First-principles data

| Compound | Case | Functional | Shortest Ga-O bond length between adsorbate and surface [Å] | Largest Ga-C bond length change upon adsorption [Å] |
|---|---|---|---|---|
| GaMe3 adsorbed on GaN(10-10), with one OH on each top Ga and one H on each top N | coverage 1.01 per nm², intact | r2SCAN+rVV10 | 2.07 | 0.043 |